DFT results

compound, system, method, remark, result
Ir(111) with a terrace F density of 1.0 per nm², "etch step *IrF + *F → IrF2(g) (the Ir is an adatom, and takes F from the terrace), surface area of 1.02 nm² per cell", RPBE//r2SCAN+rVV10, not checked against measurements, "reaction energy (to the adsorbed products, before desorption) 0.19 eV"
dissociation of adsorbed CH3OH into adsorbed CH2OH and H on F-precovered Mo(110) (7.1 F atoms per nm²), in-plane cell area 1.12 nm², optB88-vdW//rev-vdW-DF2, "not checked against measurements; the layer rearranges into a higher form than its reference, and a lower one may exist", reaction energy (each species adsorbed separately) 0.31 eV
reaction Si(CH3)2(OCH(CH2N(CH3)2)(CH3))* → dmap* + Si(CH3)2* on Cu(111), dmap: 1-dimethylamino-2-propoxide, rev-vdW-DF2, not checked against measurements, reaction energy (each species adsorbed separately) 0.76 eV
elementary step CH3NH* → CH3* + NH* on TiN(100) with mixed N/Ti termination, -, optB88-vdW//rev-vdW-DF2, not checked against measurements, reaction energy (each species adsorbed separately) 0.58 eV
reaction Al(EtCp)(CH3)* → Al(CH3)* + (EtCp)* on Al/Co-terminated CoAl(110), -, rev-vdW-DF2, this method puts whole depositions too far uphill, reaction energy (each species adsorbed separately) 0.03 eV
a-Al2O3 slab with 7.2 surface OH per nm², "reaction O-H* + Hf(NMe2)4 → O-Hf(NMe2)3* + HNMe2 (Hf(NMe2)4 = tetrakis(dimethylamido)hafnium) at a full inhibitor layer of ethanol (bound by EtOH + OH* → C2H5O* + H2O; 5.4 per nm²), less one molecule per cell,, A = 1.11 nm² per cell", ωB97M-V//r2SCAN+rVV10, not checked against measurements; one patch of a glass that a learned potential made; the slab has a lower form, reaction energy (from the separated reactants to the adsorbed products) -0.52 eV; reaction energy (from the separated reactants to the separated products) 0.18 eV
a-HfO2 slab with 6.7 surface OH per nm², "reaction TiCl4 → TiCl3* + Cl*, A = 1.19 nm² per cell", optB88-vdW//r2SCAN+rVV10, not checked against measurements; one patch of a glass that a learned potential made; other bonds change too, reaction energy (from the separated reactants to the adsorbed products) -1.53 eV
surface decomposition of AlH2I* to AlHI* + H* on the Al termination of θ-CuAl2(001), -, r2SCAN+rVV10//rev-vdW-DF2, this method puts whole depositions too far uphill, reaction energy (each species adsorbed separately) 0.27 eV